First-principles data

Crystal, Symmetry, System, Functional, Remark, Result
"amorphous Si2N2O terminated with 1.7 NH2, 3.4 OH and 3.4 NH groups per nm²", -, "etch step (*N)(*O)2SiF + HF(g) + NH3(g) → (*N)(*O)SiF2 + *OH + NH3(g) (HF breaking the Si-O back bond, with NH3 as the proton's relay), reacting Si with initial Si–F 1.59 Å, Si–O 1.62 and 1.62 Å and Si–N 1.70 Å, 1.62 Å bond cleaved, 1.18 nm² supercell", r2SCAN+rVV10, "a proton is already shared or passed in the adsorbed state; one patch of a glass that a learned potential made; one site of one small amorphous model; the surface is metastable, as it has a lower form", zero-point contribution to the pre-reaction co-adsorption energy of the two molecules 0.21 eV
amorphous In-Ga-Zn-O (In:Ga:Zn = 3:2:1), -, "O atom (neighbours In at 2.08 Å (which has 4 O), In at 2.10 Å (6 O), In at 2.11 Å (5 O), In at 2.23 Å (6 O); 2.82 Å from the defect) at an O vacancy (charge +2; the missing O was bonded to 4 In; nearest metals In at 2.4 Å, In at 2.6 Å, In at 2.6 Å, In at 2.7 Å and Ga at 3.8 Å)", r2SCAN with half a core hole, such values missed their lab check; a learned potential made the glass, O K-edge XAS onset shift vs. the same atom in the defect-free structure -0.08 eV; centre-of-gravity shift of the O K-edge absorption spectrum with respect to the same atom in the defect-free cell -0.08 eV
splitting of surface-bound HI into hydrogen and iodine adatoms on the (0001) face of ruthenium already carrying 2.9 CH2CHCH2 per square nanometer, -, slab cell with a surface area of 1.02 nm², r2SCAN+rVV10//rev-vdW-DF2, the same calculation in rev-vdW-DF2 missed its lab check on clean surfaces' barriers; any barrier to entering the layer is left out, "apparent activation barrier, referenced to the gas-phase reactant -0.68 eV"
alpha-quartz SiO2, "P3221, No. 154", "boron–sodium complex (B_Si–Na_i), charge +1, spin 1/2, about C1 symmetry, nucleus: B with 3 O at 1.35 to 1.39 Å, part of the defect, 2.57 Å from the atom with the most spin", HSE, not fully relaxed; in a test radical the isotropic part was over 25% off the all-electron value, isotropic hyperfine parameter a for ¹¹B -0.37 MHz; b(¹¹B) (A∥ = a + 2b) 1.13 MHz